Calculations on Co on Zr's site in monoclinic ZrO2 (P21/c) (charge 0, spin 5/2, about C1 symmetry, nucleus: O with 1 Co at 2.07 Å and 3 Zr at 2.16 to 2.28 Å, 2.07 Å from the atom with the most spin) with PBEsol on HSE06 geometries yield an isotropic ¹⁷O hyperfine coupling a of -8.79 MHz, an axial ¹⁷O hyperfine coupling b (A∥ = a + 2b) of -3.64 MHz, a quadrupole coupling eQVzz/h of ¹⁷O of -1.84 MHz and a net spin on the atom (in its Voronoi cell) of 0.156 electrons.